Simulation summary

| formula | space group | system | method | result |
|---|---|---|---|---|
| Ba₂AuSb | Fm3̄m | - | hybrid DFT (HSE06) | calculated direct gap Eg^dir 1.35 eV |
| Ag₂ZnSnS₄ (silver zinc tin sulfide) | I4̄2m | spin polarization neglected | DFT (r2SCAN) | volume per atom 22.9 Å3/atom |
| HfTaCo₂ | Fm3̄m | - | DFT (PBEsol) | largest atomic magnetic moment 0.90 μ_B; magnetization 0.00 T; absolute spin polarisation at the Fermi level 0.0 %; lowest energy among non-FM spin configurations, referenced to FM -36 meV per magnetic atom |
| LaMn₂AsF₄ | Pmmm | - | r2SCAN+U | formation enthalpy -2.53 eV/atom |
| LiSrBi | Pnma | - | r2SCAN+rVV10 | magnetic moment per atom 0.00 Bohr magnetons per atom |
| Li₂SiO₃ (lithium metasilicate) | C2/c | - | DFT (PBE) | bulk modulus 144 GPa |
| RbBe₃H₇ | P3m1 | - | r2SCAN+rVV10 | formation enthalpy -0.06 eV/atom |
| NiFe₂OF₆ | C2/c | - | r2SCAN+U | mass density 4.36 g/cm3 |
| Li₂MnOSe | P4₂/mmc | - | DFT (r2SCAN) | volume per atom 13.1 Å3/atom |
| Ra2LaOsO6 | Fm-3m | - | DFT (r2SCAN) | mass density 8.94 g/cm3; crystal binding energy relative to isolated atoms 5.83 eV/atom |
| Rb₂LiLuF₆ | Fm3̄m | - | hybrid DFT (HSE06) | magnetic moment per atom 0.00 Bohr magnetons per atom |
| BaV2O6 | C222 | - | DFT (r2SCAN) | magnetic moment per atom 0.00 Bohr magnetons per atom |
| Ag₃VS₄ | Pmn2₁ | - | r2SCAN+rVV10 | mass density 4.83 g/cm3; decomposition energy (negative if stable) -7 meV/atom; crystal binding energy relative to isolated atoms 3.81 eV/atom |
| TiFe₂Si₂ | Pbcm | - | DFT (r2SCAN) | volume per atom 12.3 Å3/atom |
| CrMnPt₂ | P4/mmm | - | DFT (r2SCAN) | mass density 14.25 g/cm3; decomposition energy (negative if stable) -23 meV/atom; crystal binding energy relative to isolated atoms 5.16 eV/atom; DOS at the Fermi level 0.33 per eV per atom |
| MnAsO₄ (manganese(III) arsenate) | P1̄ | - | r2SCAN+U | magnetic moment per atom 0.00 Bohr magnetons per atom |